Simulation summary

amorphous MoO3 with 4.1 OH per nm² (a model of molybdenum's native oxide), carrying the product of Ru(cymene)(chd) → Ru(cymene)* + chd, H2 adsorbed, 1.46 nm² cell by r2SCAN+rVV10 (remark: includes a rearrangement of the surface; one patch of a glass that a learned potential made; the precursor's own reaction is doubtful) => minimum H(molecule)–Ru(surface) distance 1.79 Å, relative lengthening of the adsorbate's most stretched H-H bond on adsorption 12 %, q_Bader of the adsorbed molecule 0.04 e
amorphous HfO2 with 6.7 × 10¹⁴ F atoms/cm², HfCl4 adsorbed on a full inhibitor layer of aniline (bound by aniline → aniline*; 3.3 per nm²), 1.19 nm² supercell by HSE06-D3(BJ)//r2SCAN+rVV10 (remark: not checked against measurements; one patch of a glass that a learned potential made; the slab has a lower form) => ΔE_ads for the molecularly adsorbed state (negative = stable) -0.68 eV
clean Mo(110), MoO2Cl2 adsorbed on a full inhibitor layer of 1-octanethiol (bound by OctSH → C8H17S* + ½ H2; 5.9 per nm²), less one molecule per cell,, surface cell area 1.54 nm², p = 10 Pa by transition-state theory on rev-vdW-DF2//r2SCAN+rVV10 (remark: not checked against measurements; it binds more strongly between the inhibitors; the adsorbed precursor has a lower state, perhaps behind a barrier; the reference layer relaxed to a lower form; with estimated vibrations) => log10 of the equilibrium fractional coverage by the intact molecule at 400 °C, ignoring reactions -8.8
clean Cu(111), bis(2,4-dimethylpentadienyl)ruthenium adsorbed on a full inhibitor layer of butanethiol (bound by BuSH → C4H9S* + ½ H2; 6.1 per nm²), less one molecule per cell,, 1.48 nm² supercell by transition-state theory on r2SCAN+rVV10 (remark: not checked against measurements; with estimated vibrations) => log10 of the molecular desorption rate constant in s⁻¹ at 150 °C 12.8
non-crystalline Ta2O5 with 4.7 surface OH groups per square nanometer, MoO2Cl2 adsorbed on a full inhibitor layer of acetylacetone (enol) (bound by Hacac + OH* → C5H7O2* + H2O; 3.1 per nm²), 1.27 nm² supercell by optB88-vdW//r2SCAN+rVV10 (remark: not checked against measurements; one patch of a glass that a learned potential made; the adsorbed precursor has a lower state, perhaps behind a barrier; the slab has a lower form) => ΔE_ads for the molecularly adsorbed state (negative = stable) -1.01 eV
amorphous Al2O3 with 7.2 OH per nm², reaction O-H* + WCl5 → O-WCl4* + HCl at a full inhibitor layer of bis(dimethylamino)dimethylsilane (bound by SiMe2(NMe2)2 + H* → SiC4H12N* + C2H7N; 1.8 per nm²), 1.11 nm² cell, gas at 10 Pa by transition-state theory on r2SCAN+rVV10 (remark: not checked against measurements; from a constrained structure, not a true saddle; one patch of a glass that a learned potential made; the slab has a lower form; the top may be a constrained point on the way into the layer; with estimated vibrations) => log₁₀ of the net reaction rate per surface site (s⁻¹) at 250 °C, side reactions ignored 1.2, log₁₀ of the net reaction rate per surface site (s⁻¹) at 400 °C, side reactions ignored 0.7, log₁₀ of the net reaction rate per surface site (s⁻¹) at 550 °C, side reactions ignored 0.5
Si(100)-(2×1), with one NH2 and one H on each dimer, and every NH2 on the same side of the row, reaction N-H* + HfCl4 → N-HfCl3* + HCl at a full inhibitor layer of butanethiol (bound by BuSH + NH2* → C4H9S* + NH3; 3.4 per nm²), less one molecule per cell,, 1.18 nm² cell by HSE06-D3(BJ)//r2SCAN+rVV10 (remark: not checked against measurements; from a constrained structure, not a true saddle) => transition-state energy relative to the separated reactants -0.12 eV, activation energy E_a referenced to the adsorbed state 1.57 eV, transition-state energy difference between the inhibited and uninhibited surfaces (inhibited − uninhibited, each at its best site) 0.47 eV
clean Co(0001), reaction Ru(PhEt)(Et-chd) → Ru(PhEt)* + Et-chd* (Ru(PhEt)(Et-chd) = (1-ethyl-1,4-cyclohexadiene)(ethylbenzene)ruthenium), surface cell area 1.47 nm², p = 10 Pa by transition-state theory on optB88-vdW//r2SCAN+rVV10 (remark: r2SCAN+rVV10 missed its lab check on sticking probabilities; from a constrained structure, not a true saddle; the adsorbed molecule has a nearly broken bond; with estimated vibrations) => Arrhenius activation energy of the surface reaction starting from the adsorbed state at 250 °C 1.01 eV, log10 of the rate constant from the adsorbed state in s⁻¹ at 250 °C 5.0